Calculated properties

According to HSE06, the (1 0 0) surface plane of BaGe$_{2}$ (Pnma) (terminated by Ba over Ge, from the bulk band edges) has an electron affinity χ of 2.44 eV.
According to r2SCAN+U, the (1 1 1) surface plane of WCoBa$_{2}$O$_{6}$ (Fm$\bar{3}$m) (terminated by a half layer of Co over BaO$_{3}$, from the bulk band edges) has an electron affinity χ of 1.73 eV.
At the r2SCAN+rVV10 level, the (012) surface of BiN2F3 (P21/m) (ending in Bi over NF, from the bulk band edges) shows an electron affinity χ of 2.18 eV.
At the r²SCAN level, the (10$\bar{1}$1) surface plane of IrBaSbO$_{6}$ (P312) (terminated by 2 O over Ir, from the bulk band edges) shows an electron affinity χ of 5.17 eV.
According to r2SCAN+U, the (1 0 1) surface plane of VO (Pmmn) (terminated by VO over VO, from the bulk band edges) has an electron affinity χ of -0.05 eV.
According to r2SCAN+rVV10, the (1 0 0) surface plane of SrKPS$_{4}$ (Pnma) (terminated by K over S, from the bulk band edges) has an electron affinity χ of 1.66 eV.
At the HSE06 level, the (1 0 2) surface plane of AlGaAg$_{2}$S$_{4}$ (I$\bar{4}$) (terminated by S over Ag$_{2}$GaAlS$_{2}$, from the bulk band edges) shows an electron affinity χ of 4.02 eV.
At the HSE06 level, the (1 0 0) surface plane of AlYO$_{3}$ perovskite (terminated by 2 O over Y, from the bulk band edges) shows an electron affinity χ of 0.42 eV.
At the r²SCAN level, the (10-1) surface of Ba2MgO3 (C2/c) (ending in BaMg over BaO2, from the bulk band edges) shows an electron affinity χ of -0.38 eV.
At the HSE06 level, the (0 1 0) surface plane of NiLa$_{4}$LiO$_{8}$ (Cmmm) (terminated by 2 O over 2 La, from the bulk band edges) shows an electron affinity χ of 1.84 eV.
At the HSE06 level, the (0 1 0) surface plane of In$_{4}$AsP$_{3}$ (Amm2) (terminated by In$_{2}$AsP over In$_{2}$P$_{2}$, from the bulk band edges) shows an electron affinity χ of 4.35 eV.
At the HSE06 level, the (0 1 0) surface plane of CoCl$_{2}$·H$_{2}$O (Pna2$_{1}$) (terminated by H over O, from the bulk band edges) shows an electron affinity χ of 3.96 eV.